SiC (P63mc), 4H polytype, in tension along [10-10], other stresses relaxed / r2SCAN (remark: this method missed its lab check) / ideal tensile strength (first maximum of the true stress) 53.5 GPa / ideal strength normalized by Young's modulus 0.106
GaAs (F-43m), ordered alloy with C substituting for 1 of 8 Ga atoms, Ga7CAs8 (F-43m), uncharged cell, stretched in the [111] direction with all other strains free to relax / HSE06 on r2SCAN geometries (remark: not checked against measurements; a rough estimate, from a coarse k-mesh; the structure may change to another form before the highest stress; the functionals may not fail in the same way; earlier instabilities weren't tested) / ideal tensile strength estimated at the r2SCAN peak strain 10.1 GPa
cubic Cu (Fm-3m), stretched along [110], otherwise unconstrained / RPBE (remark: the same calculation in r2SCAN missed its lab check) / ideal tensile strength (first maximum of the true stress) 4.43 GPa
AlN (P63mc), ordered alloy with Ca on 1 of 8 Al sites, wurtzite structure, neutral Al7CaN8 cell of symmetry Cm, in tension along [0001], other stresses relaxed / PBEsol (remark: not checked against measurements; the cell distorts with no load, and only one orientation of that was followed; earlier instabilities weren't tested) / ideal tensile strength (first maximum of the true stress) 29.6 GPa / critical engineering strain ε_c at peak tensile stress 13 % / ideal tensile strength change (σ_alloy − σ_host)/σ_host -27.9 %